DFT results

Task: estimate the DFT (LDA) result for triclinic C<sub>6</sub>H<sub>2</sub>B<sub>2</sub>Cl<sub>2</sub>Se<sub>4</sub> (space group P-1, No. 2).
Answer: CBM effective mass 1.37 m0

Task: estimate the DFT (r2SCAN) result for CdAl4SbAs3Se (space group Pm) (remark: doubtful).
Answer: CBM effective mass 0.15 m0

Q: What does DFT (PBEsol) give for Pb5ZnSe6 (space group C2/m) (+2% uniaxial strain along [001])?
A: The CBM effective mass is 0.15 m0.

Task: estimate the DFT (r2SCAN) result for Cs4Mg2Cd2BiSb3 (space group Fmm2) (at 1.5 GPa).
Answer: CBM effective mass 0.20 m0

Q: What does hybrid DFT (HSE06) give for orthorhombic magnesium tetraboride (space group Pnma, No. 62)?
A: The CBM effective mass is 0.44 m0.

Q: What does hybrid DFT (HSE06) give for trigonal strontium metaniobate (space group P-31m, No. 162) ((0001) biaxial strain, ε = -0.8%)?
A: The CBM effective mass is 1.45 m0.

Q: What does r²SCAN+D3(BJ) give for triclinic C<sub>10</sub>H<sub>5</sub>ClO<sub>3</sub> (space group P-1, No. 2) (2 GPa)?
A: The CBM effective mass is 3.77 m0.

Q: What does DFT (PBEsol) give for orthorhombic TiSi<sub>3</sub>C<sub>4</sub> (space group Amm2, No. 38) (remark: doubtful)?
A: The CBM effective mass is 0.54 m0.

Task: estimate the DFT (r2SCAN) result for tetragonal Li<sub>4</sub>OBr<sub>2</sub> (space group I4/mmm, No. 139) ((110)-plane biaxial strain: +2%, cell clamped out of plane).
Answer: CBM effective mass 0.45 m0

Q: What does DFT (r2SCAN) give for triclinic TeSe<sub>3</sub>O (space group P1, No. 1) (ε_[010] = +4.5%, uniaxial) (remark: doubtful: the cells may differ in a second way, such as a distortion that only some of them made, so their differences needn't come from the stated change)?
A: The CBM effective mass is 1.25 m0.

Q: What does HSE12s give for monoclinic lanthanum oxyorthosilicate (space group C2/c, No. 15) ((001) biaxial strain, ε = -1.5%)?
A: The CBM effective mass is 0.70 m0.

Task: estimate the HSE06+D3(BJ) result for monoclinic C<sub>12</sub>H<sub>16</sub>CdN<sub>2</sub>O<sub>8</sub> (space group C2/m, No. 12) (1.5 GPa).
Answer: CBM effective mass 1.91 m0

Task: estimate the DFT (r2SCAN) result for In3Al2P3As2 (space group R3m) (-3.6% biaxial strain in the (0001) plane) (remark: doubtful).
Answer: CBM effective mass 0.34 m0

Q: What does DFT (r2SCAN) give for tetragonal strontium molybdate (16 GPa) (remark: doubtful)?
A: The CBM effective mass is 3.18 m0.

Task: estimate the HSE06+D3(BJ) result for triclinic C<sub>26</sub>H<sub>10</sub>N<sub>4</sub>O<sub>4</sub> (space group P-1, No. 2) (remark: doubtful).
Answer: CBM effective mass 1.09 m0

Q: What does DFT (LDA) give for SeO3 (space group Cmcm) (remark: doubtful: it relaxed to a cell whose proportions differ from the given one's by over 8%)?
A: The CBM effective mass is 0.56 m0.

Task: estimate the hybrid DFT (HSE06) result for Sn2NiF6 (space group P-3) (spins ferromagnetic).
Answer: CBM effective mass 1.37 m0

Task: estimate the rVV10 result for triclinic C<sub>4</sub>H<sub>8</sub>N<sub>2</sub>O<sub>2</sub>Se (space group P-1, No. 2) ((010) biaxial strain, ε = +0.5%) (remark: doubtful).
Answer: CBM effective mass 3.35 m0

Q: What does DFT (r2SCAN) give for rhombohedral USrO<sub>4</sub> (remark: doubtful: two programs disagree under PBEsol)?
A: The CBM effective mass is 3.42 m0.

Q: What does DFT (r2SCAN) give for rhombohedral KBiSeTe (space group R3m, No. 160)?
A: The CBM effective mass is 0.18 m0.

Task: estimate the vdW-DF result for orthorhombic LaScAl<sub>2</sub>O<sub>6</sub> (space group Imm2, No. 44).
Answer: CBM effective mass 1.75 m0

Task: estimate the DFT (PBEsol) result for Hf2ZrTiO8 (space group C2/m) (+1.5% biaxial strain in the (001) plane, other dimensions held) (remark: doubtful).
Answer: CBM effective mass 1.12 m0

Task: estimate the hybrid DFT (HSE06) result for MgCu2SiSSe3 (space group Cm) (-1.6% biaxial strain in the (001) plane).
Answer: CBM effective mass 0.20 m0

Task: estimate the LAK result for tetragonal YTaN<sub>2</sub>O (space group P4mm, No. 99) (10 GPa).
Answer: CBM effective mass 0.26 m0